adsorbed CH$_2$NH on Hf/N-terminated HfN(100)
functional: rev-vdW-DF2
d(C_ads–Hf_surf), shortest: 2.35 Å
d(N_ads–Hf_surf), shortest: 2.05 Å
C–H bond distance in the adsorbate: 1.11 Å
C–N bond distance in the adsorbate: 1.48 Å
N–H bond distance in the adsorbate: 1.02 Å

bare Mo(110), surface Mo atom (bonded to 10 Mo, and to I of the adsorbate; level with the adsorbate-free surface's top heavy atom; one of 6 alike) beside intact adsorbed HfI4, coverage 0.89 per nm²
functional: r²SCAN ΔSCF on r²SCAN+rVV10 geometries
remark: its lab check passed, but had no case like this; partly dissociated, with a bond stretched by over 18%
Mo 3d5/2 core-level binding energy (CLBE, Fermi-level reference, aligned to one measured peak): 227.69 eV
Mo 3d5/2 binding energy shift relative to the substrate peak: -0.21 eV
initial-state part of BE(Mo 3d5/2) − BE(substrate Mo 3d5/2): -0.09 eV
Mo 3d5/2 core-level shift from the substrate line (final-state part only): -0.12 eV

gaseous bis(dimethylamino)dimethylsilane (SiMe2(NMe2)2), C atom (bonded to 3 H and Si; one of 2 alike), isolated molecule
functional: r²SCAN ΔSCF on r²SCAN+rVV10 geometries
C 1s ionization potential (IP, relative to vacuum, aligned to one experimental line): 289.58 eV
E$_B$(C 1s) − E$_B$(C 1s of C bonded to 4 H in gas-phase CH$_4$): -1.26 eV
C 1s binding-energy shift excluding final-state relaxation, relative to C coordinated to 4 H in gaseous CH$_4$: -0.29 eV
C 1s final-state shift (screening part only) vs. C bonded to 4 H in CH$_4$(g): -0.97 eV

otherwise clean GaN(11-20), reaction H2O(g) + H* → OH* + H2(g) (exchange with a surface group; the molecule's H atom bonds to the surface group's H atom, and the rest of the molecule stays on the surface) at a surface Ga atom, 1.14 nm² cell
functional: r²SCAN+rVV10
H-H distance at the transition state (a bond that the reaction forms): 0.98 Å
TS bond length of the scissile O-H bond: 1.33 Å
TS bond length of the scissile Ga-H bond: 1.85 Å
lower bound on the magnitude of the TS imaginary frequency: 905 cm-1